Calculated properties

Crystal  Symmetry  Functional  Result
Y5Te3  P63/mcm  r²SCAN+rVV10  nearest neighbours (Y–Te) 3.05 Å; nearest neighbours (Y–Y) 3.06 Å
cubic Cu3Zn  Pm-3m, #221  r2SCAN meta-GGA  nearest neighbours (Cu–Cu) 2.56 Å; nearest neighbours (Cu–Zn) 2.56 Å
monoclinic CoI2O6  P21, #4  r2SCAN meta-GGA  nearest neighbours (I–O) 1.82 Å; nearest neighbours (Co–O) 2.06 Å
orthorhombic BrSSb  Pnma, #62  r²SCAN+rVV10  nearest neighbours (Sb–S) 2.49 Å; nearest neighbours (Sb–Br) 2.93 Å
tetragonal AgAu2Mg3Sc2  P-4m2, #115  r2SCAN meta-GGA  nearest neighbours (Sc–Ag) 2.87 Å; nearest neighbours (Sc–Au) 2.87 Å; nearest neighbours (Mg–Ag) 2.89 Å; nearest neighbours (Mg–Au) 2.89 Å; nearest neighbours (Mg–Mg) 2.93 Å
tetragonal Ga5V2  P4/mbm, #127  r2SCAN meta-GGA  nearest neighbours (V–Ga) 2.65 Å; nearest neighbours (Ga–Ga) 2.69 Å
triclinic C14H24N6Rb2  P-1, #2  r²SCAN+rVV10  nearest neighbours (N–H) 1.02 Å; nearest neighbours (C–H) 1.08 Å; nearest neighbours (C–N) 1.33 Å; nearest neighbours (C–C) 1.37 Å; nearest neighbours (Rb–N) 2.91 Å
tetragonal Cl6Cs2KMn  I4/mmm, #139  r²SCAN+U+rVV10  nearest neighbours (Mn–Cl) 2.31 Å; nearest neighbours (K–Cl) 2.92 Å; nearest neighbours (Cs–Cl) 3.71 Å
RbK2CoO4  I-42m  r²SCAN+U  nearest neighbours (Co–O) 1.73 Å; nearest neighbours (K–O) 2.58 Å; nearest neighbours (Rb–O) 3.05 Å
tetragonal Ga2MnNi5  I4/mmm, #139  r2SCAN meta-GGA  nearest neighbours (Ni–Ga) 2.47 Å; nearest neighbours (Mn–Ni) 2.52 Å; nearest neighbours (Ni–Ni) 2.52 Å
monoclinic CrNiTe2  P21/c, #14  r²SCAN+rVV10  nearest neighbours (Ni–Te) 2.49 Å; nearest neighbours (Ni–Cr) 2.65 Å
Ti8Ni3Ag  P4/mmm  r2SCAN meta-GGA  nearest neighbours (Ti–Ni) 2.60 Å; nearest neighbours (Ti–Ti) 2.78 Å; nearest neighbours (Ti–Ag) 2.90 Å
orthorhombic FeKNa4O4  Pbca, #61  r²SCAN+U  nearest neighbours (Fe–O) 1.89 Å; nearest neighbours (Na–O) 2.27 Å; nearest neighbours (K–O) 2.62 Å
rhombohedral Cl3GaSn  R-3, #148  r²SCAN+rVV10  nearest neighbours (Sn–Cl) 2.61 Å; nearest neighbours (Ga–Cl) 2.88 Å
tetragonal Fe13Pr6Sb  I4/mcm, #140  r2SCAN meta-GGA  nearest neighbours (Fe–Fe) 2.44 Å; nearest neighbours (Pr–Fe) 3.07 Å; nearest neighbours (Pr–Sb) 3.40 Å
triclinic Ag2Y13  P-1, #2  r2SCAN meta-GGA  nearest neighbours (Y–Ag) 3.03 Å; nearest neighbours (Y–Y) 3.29 Å